Simulation summary

rhombohedral K2NpI6 (space group R-3) by r2SCAN+rVV10 => energy separation to the next valence band of the same spin 0.00 eV
antiperovskite Li3HSe by DFT-r2SCAN => density-of-states mass of conduction electrons 0.86 mₑ, N_c at 300 K 2e+19 per cm³, gap to the next-higher conduction band 0.75 eV, effective hole mass 0.51 mₑ, m_h* (DOS) 1.7 mₑ, N_v at 300 K 5.8e+19 per cm³
orthorhombic Zr3RhPt2ZnIn2 (space group Amm2) by DFT-r2SCAN => colour parameter L* 78, colour parameter a* -1, CIE b* 0.00, C*_ab 1
cubic Mn4AuS8 (space group F-43m) by DFT-r2SCAN => bare conduction-electron plasma energy E_p 1.93 eV, first (lowest) plasmon energy 20.32 eV, α_s (opaque sample) 59 %, T_lum (film thickness 10 nm) 40 %, ⟨ε_2^inter⟩ (800–2500 nm) 14